First-principles data

Pd$_{6}$Ni$_{5}$Fe (P2/m) by r²SCAN -> states at the Fermi level 0.97 per eV per atom
SnSr$_{2}$S$_{4}$ (P2$_{1}$/m) by r²SCAN+rVV10 -> hydrostatic bulk modulus 35.2 GPa
GaFe$_{3}$Ti$_{2}$ (P6$_{3}$/mmc) by r²SCAN -> elastic constant (C11) 306 GPa, elastic constant (C12) 84.5 GPa, elastic constant (C13) 56.6 GPa, elastic constant (C33) 270 GPa, elastic constant (C44) 55.5 GPa
CuLi$_{6}$B$_{4}$O$_{10}$ (P1) by r²SCAN+U -> energy above hull 38 meV/atom, density 2.64 g/cm³